Within r2SCAN+rVV10, S-doped 2H-MoSe<sub>2</sub> (P63/mmc, 6.25% of Se sites substituted, 2.0×10²¹ cm⁻³) (regular array of neutral impurities in a bulk layered crystal clamped at its undoped r2SCAN+rVV10 lattice) (remark: not checked against measurements) is found to have a mean linear lattice strain if the cell were freed of -0.244 %, a lattice strain along c if the cell were freed of -0.191 %, a lattice strain perpendicular to c if the cell were freed of -0.270 %, a linear lattice strain per dopant density of -1.21 Å³ and a calculated change in the band gap from the dopants' lattice strain alone of -0.005 eV. Within r²SCAN, cubic SrTiO3 (Pm-3m) with Ta on 3.7% of the Ti sites (6.2×10²⁰ cm⁻³) (periodic array of neutral dopants, at the undoped r2SCAN lattice) (remark: not checked against measurements; forms that distort the whole host were lower) is found to have a mean linear lattice strain if the cell were freed of 0.140 %, a linear lattice strain per dopant density of 2.25 Å³ and a calculated change in the band gap from the dopants' lattice strain alone of -0.009 eV. the R3m phase of InGaZnO<sub>4</sub> with yttrium impurities occupying 6.25% of the indium lattice sites (7.7×10²⁰ per cm³) (periodically doped crystal with unmixed Ga and Zn layers, dopants neutral, r2SCAN cell kept as before doping) was studied in r²SCAN (remark: not checked against measurements), where its mean linear lattice strain if the cell were freed equals 0.105 %, its lattice strain along c if the cell were freed equals -0.128 %, its lattice strain perpendicular to c if the cell were freed equals 0.221 %, its linear lattice strain per dopant density equals 1.37 Å³ and its calculated change in the band gap from the dopants' lattice strain alone equals -0.006 eV. Within r²SCAN, Te-site-doped CdTe (F-43m) with 4.5×10²⁰ N atoms per cm³ (3.12% of that sublattice) (periodically arranged neutral dopants, cell fixed to the undoped r2SCAN+rVV10 one) (remark: not checked against measurements) is found to have a mean linear lattice strain if the cell were freed of -0.788 %, a linear lattice strain per dopant density of -17.46 Å³ and a calculated change in the band gap from the dopants' lattice strain alone of 0.077 eV.